Simulation summary

ordered Si0.5Ge0.5 [F-43m, #216], Ge knock-on, bonded to 4 Si, 144-atom cell at 0 K, kicked along [0.17 -1 0.01], 48° from pointing at a bonded neighbour, on a line that passes 1.6 Å from the Si atom 4.3 Å ahead | r2SCAN molecular dynamics (remark: not checked against measurements) | TDE for any surviving defect: 18.0 eV | threshold displacement energy for Frenkel pair formation (not necessarily involving the struck atom): 18.0 eV
CTa2 [P-3m1, #164], Ru impurity, rich limits set by the pure elements or spontaneous vacancies, ignoring other compounds | RPBE on r2SCAN geometries (remark: the same calculation in r2SCAN missed its lab check; this route is in doubt) | activation energy for Ta-vacancy-mediated diffusion at equilibrium under Ta-rich conditions, referenced to the most stable site: 7.58 eV | equilibrium activation energy Q for diffusion via Ta vacancies in the C-rich limit, measured from its lowest-energy site: 6.59 eV
H-covered Si(100)-(2×1) at 1 ML (one H per dimer atom), reaction Si-H* + Si2Cl6 → Si-Si(SiCl3)Cl2* + HCl (ligand exchange on a hydrogen-ended surface; SiCl3 = trichlorosilyl), 1.18 nm² cell | ωB97M-V//r2SCAN+rVV10 (remark: not checked against measurements) | reactant adsorption energy (negative if bound): -0.64 eV | energy of reaction between isolated reactants and isolated products: 0.27 eV | energy change from the separated reactants to the separated products, at the energetically preferred site found: 0.18 eV | reaction energy ΔE, separated reactants → adsorbed products (before desorption): 0.21 eV | desorption energy of the volatile product: 0.06 eV
the gas-phase dissociation ZrCl(NMe2)⁺ → ZrCl + NMe2⁺ | ωB97M-V//ωB97X-D3(BJ) (remark: not checked against measurements; unsure, as CCSD(T) disagrees; a ground state's spin is unsure; the ion is taken intact, though it has a lower isomer) | reaction energy for dissociation at 0 K: 6.65 eV
the gas-phase ion-pair formation e⁻ + WO2(NMe2)2 → WO(NMe2)2⁺ + O⁻ + e⁻ | ωB97M-V//ωB97X-D3(BJ) (remark: not checked against measurements) | thermodynamic energy threshold E_thr at 0 K: 12.01 eV
gaseous Mo(OMe)3, name: trimethoxomolybdenum | PBE0-D3(BJ)//ωB97X-D3(BJ) (remark: not checked against measurements; a ground state's spin is unsure) | adiabatic ionization energy: 6.60 eV
Ru [P6_3/mmc, #194], freestanding 1.17-nm-thick (10-10)-oriented thin film, 10 atomic layers, both faces Ru-terminated and cut 0.78 Å above the next layer, with 8.7 N atoms/nm² adsorbed in an ordered layer on the top face | DFT (r2SCAN) (remark: not checked against measurements; magnetic here, unlike the bulk, perhaps spuriously) | energy of adsorption per nitrogen atom from 1/2 N2, negative when bound, neglecting zero-point vibrations: -0.42 eV
a 4-atom Bi cluster on Ti(0001), lowest flat-lying form | DFT-PBEsol (remark: the program warned about an electronic state; the slab's magnetism may be an artefact) | shortest Bi-Bi distance in the cluster: 3.34 angstrom | minimum distance to surface Ti atoms: 2.68 angstrom | Σm_Hirshfeld over the cluster atoms (spin only): 0.0 μB | E_adh, frozen free-cluster reference (positive = bound): 13.63 eV
a single Mo adatom at a close-packed step, with Al in every second site of its edge, of Mo(110) | DFT-PBEsol (remark: the same calculation in r2SCAN+rVV10 missed its lab check on barriers; the adatom is metastable, as it's lower once it enters or rearranges the surface; the added element's arrangement is assumed) | migration barrier on the upper terrace, by hopping: 0.612 eV | Ed for hopping along the lower side of the step edge: 0.750 eV | step-edge crossing barrier for a downward hop, referenced to the adatom at the upper edge: 2.271 eV | Ehrlich–Schwoebel barrier for hopping (step-descent saddle energy minus terrace saddle energy): 2.031 eV | Eex for descent of the step (from the upper edge): 0.614 eV | step-edge (Ehrlich–Schwoebel) barrier for interlayer exchange, descent saddle minus terrace saddle: 0.374 eV
a C dangling bond (backed by three Si) near the interface of SiO2 on the polar faces of 4H-SiC, 0.8 Å into the 4H-SiC from interface 2, the C face, (000-1), of 4H-SiC against SiO2, total charge 0, reaction: C• + H2 → C-H + H | LC-ωPBE (remark: one path at one site in one model; the same calculation in HSE06 missed its lab check) | forward energy barrier: 0.11 eV
the second transition state in the aqueous cleavage of the Si-N bond of SiF3-N(SiH3)2 (a cluster model of silicon nitride) by F⁻, 3 further explicit waters, etchant at 1 mol/L, associative path; at this point: Si-O forms | B3LYP-D4/C-PCM | d(Si–N) for the bond to the leaving group: 1.765 angstrom | absolute value of the imaginary frequency: 83 cm-1 | Si-O distance (forming bond): 2.721 angstrom | entering group–reaction centre–leaving group angle: 79 °
a-Si3N4 with 4.3 NH2/nm² and 4.3 NH/nm², etch step (*N)2(*NH)Si(NH2) + HF(g) + HF(g) → (*N)2SiF(NH2)···*NH2 + HF(g) (HF adding across the Si-N back bond (to *NH), with a second HF as the proton's relay), at the Si that starts bonded to N at 1.71, N at 1.71, N at 1.81 and N at 1.85 Å, 1.16 nm² cell | HSE06-D3(BJ)//r2SCAN+rVV10 (remark: one patch of a glass that a learned potential made; one site of one small amorphous model; the surface is metastable, as it has a lower form) | computed Eg of the thin slab before reaction, surface states included: 4.34 eV | HOMO level of the slab before the etch step (E_vac = 0): -5.17 eV | vacuum-referenced lowest unoccupied eigenvalue of the slab prior to the step: -0.83 eV
CH2NH2 adsorbed on the Al/Co termination of CoAl(110) | rev-vdW-DF2 | minimum adsorbate–surface C–Co distance: 2.03 angstrom | minimum adsorbate–surface C–Al distance: 2.45 angstrom | minimum adsorbate–surface H–Co distance: 1.72 angstrom | minimum adsorbate–surface N–Al distance: 2.02 angstrom | longest C-H bond length in the adsorbate: 1.18 angstrom | d_C–N of the adsorbed species: 1.51 angstrom
cubic In2O3, (N_O–H_i) defect complex, charge 0, C1 symmetry | DFT (r2SCAN) | H···O distance from the defect H atom to the nearest acceptor it points toward: 2.006 angstrom | bond length r(N–H) in the defect centre: 1.026 angstrom | total spin magnetic moment: 0 μB
regular Si-N bond near the interface of Si3N4 on the polar faces of GaN, 1.1 Å into the amorphous Si3N4 from interface 2, the N face, (000-1), of GaN against Si3N4, total charge 0, reaction: Si-N + H2O → Si-OH + H-N | hybrid DFT (HSE06) (remark: one path at one site in one model; the bonds that change differ from those named; an end point may not be fully relaxed; may include a change elsewhere in the stack; a higher saddle may be missing; more than one step, with one saddle converged; the path dips below its end; not checked against measurements) | energy of the transition state relative to the final state: 1.77 eV
NH/Rh(111), clean surface, coverage 1.01 per nm², intact | r2SCAN+rVV10 | surface deformation energy: 0.21 eV | E(adsorbate in adsorbed geometry) − E(relaxed free adsorbate): 0.01 eV | interaction energy between the deformed adsorbate and the deformed surface: -4.88 eV | nonlocal dispersion contribution to the adsorption energy: -0.15 eV | change in zero-point vibrational energy on adsorption: 0.19 eV | highest harmonic vibrational frequency of the adsorbate: 3456 cm-1
ZnInGaO4 [R3m], Cr on In's site, ordered model, neutral, 3 unpaired electrons, 1e20 defects/cm³, averaged over directions | r2SCAN + T-matrix and Boltzmann transport (remark: this method missed its lab check; leaves out scattering by the defect's spin or reorientation; the real, disordered material conducts heat much less well; probably a little high, from the phonon mesh) | reduction in lattice thermal conductivity at 300 K: 6.0 % | increase in thermal resistivity at 300 K: 2.6 m K/kW
reaction Rh(CH2CHCH2)3(g) + AlI3(g) + 3/2 H2(g) → RhAl(s) + 3 CH3CHCH2(g) + 3/2 I2(g) | CCSD(T) with measured sublimation enthalpies and rev-vdW-DF2's formation energy of the solid | 298 K reaction enthalpy: -0.94 eV
gas-phase dissociative electron attachment e⁻ + Hf(MeCp)(NMe2)3 → Hf(MeCp)(NMe2)2⁻ + NMe2 | B2GP-PLYP-D3(BJ)//ωB97X-D3(BJ) (remark: not checked against measurements) | thermodynamic energy threshold E_thr at 0 K: 3.86 eV
bare W(110), tetrakis(tert-butoxo)hafnium adsorbed on a full inhibitor layer of acetylacetone (enol) (bound by Hacac → C5H7O2* + ½ H2; 2.7 per nm²), 1.48 nm² cell | r2SCAN+rVV10 | shortest H···H distance between the molecule and an inhibitor: 2.24 angstrom | z(Hf, precursor) − z(top heavy atom, undisturbed layer): 3.7 angstrom | net Bader charge on the adsorbed molecule: 0.01 e
Sr-doped anatase TiO2 with 2 Sr substituting for Ti and 2 oxygen vacancies per 8 formula units, lowest arrangement found, stress-free, space group P-1, the ideal anatase cell's axes a ≤ b, single domain at 0 K and fixed strain | r2SCAN+rVV10 with PBEsol's Born charges and ε∞ (remark: this method missed its lab check; the anatase cell is probably only metastable; the anatase cell is partly reconstructed) | average static permittivity ⟨εs⟩: 14.8 | static relative permittivity along the a axis: 15.0 | static εr along b: 12.5 | c-axis static κ: 16.8
m-ZrO2 (010) slab in vacuum (P21/c, 6 cation layers), with 2 HCl taken up on each face per 27 Å² cell | r2SCAN+rVV10 (remark: not checked against measurements) | mean cation–anion bond length in cation layer 1 (numbered from the surface, average of the two faces): 2.214 angstrom | mean cation–anion bond length in cation layer 2 (numbered from the surface, average of the two faces): 2.148 angstrom | mean cation–anion bond length in cation layer 3 (numbered from the surface, average of the two faces): 2.144 angstrom
pristine (100) surface of TiN, reaction SiMe2(tBu)(NMe2) → C8H20NSi* + H* (by C-H scission, on the surface's metal atoms; SiMe2(tBu)(NMe2) = (tert-butyl)(dimethylamino)dimethylsilane), 1.16 nm² cell, gas at 10 Pa | transition-state theory on rev-vdW-DF2//r2SCAN+rVV10 (remark: this method missed its lab check on sticking probabilities; with estimated vibrations) | Arrhenius Ea of the reaction from the adsorbed state at 250 °C: 1.66 eV | log10 k_fwd (k_fwd in s⁻¹, adsorbed reactant) at 250 °C: -3.2 | log10 of the backward rate constant (s⁻¹) at 250 °C: 3.3 | log10 of the reactive sticking probability at 250 °C: -15.5
gaseous RhO(OH), name: hydroxooxorhodium | binary-encounter-Bethe (BEB) theory on Hartree-Fock orbitals with an ωB97M-V threshold (remark: not checked against measurements; Hartree-Fock's electronic state may differ from DFT's) | total EI cross section (70 eV): 7.58 Å² | total EI cross section (100 eV): 7.79 Å² | total EI cross section (200 eV): 6.77 Å² | total EI cross section (500 eV): 4.30 Å² | total EI cross section (1000 eV): 2.69 Å²